DFT results

Q: What does r2SCAN+rVV10//rev-vdW-DF2 give for the reaction N2O* → N2* + O* on Ru(0001) precovered with 1.9 (Cp) per nm² (1.59 nm² cell) (remark: not checked against measurements)?
A: The ΔE_rxn (species adsorbed separately) is -2.79 eV.

Q: What does RPBE//rev-vdW-DF2 give for the reaction Al(C2H5)I* → Al(C2H5)* + I* on Al/Cu-terminated θ-CuAl2(101) (remark: this method puts whole depositions too far uphill)?
A: The ΔE_rxn (species adsorbed separately) is -0.20 eV.